Calculated properties

- Mo4 Ta3 Ti1 (P4/mmm, #123), Nb substituting for Ta (site 2 of 3), sublattice concentration 1/12: r2SCAN substitution energy 0.10 eV
- H-phase Ti2AlN, Co substituting for Al, sublattice concentration 1/8: PET-OMat-S (machine-learned potential) substitution energy 1.23 eV
- Pd3S (Cmcm), Cd substituting for Pd (10-fold site), 1 in 24: HSE06 substitution energy 0.32 eV
- Bi3 Se4 (R-3m, #166), I substituting for Se (6-fold site), sublattice concentration 1/16: rVV10 substitution energy 0.52 eV
- CsScS2 (R3m), Sb substituting for S (site 2 of 2), 1 in 14: r2SCAN substitution energy 4.03 eV
- β-MoGe2 (I4/mmm, #139), Al substituting for Ge, sublattice concentration 1/18: HSE06 substitution energy -0.46 eV
- Cu2 Hg1 S4 Si1 (Pmn21, #31), Hf substituting for Hg, sublattice concentration 1/4: r2SCAN substitution energy -1.43 eV
- Cu7 Ga1 Si2 (I4/mmm, #139), Li substituting for Ga, sublattice concentration 1/5: PBEsol substitution energy 0.22 eV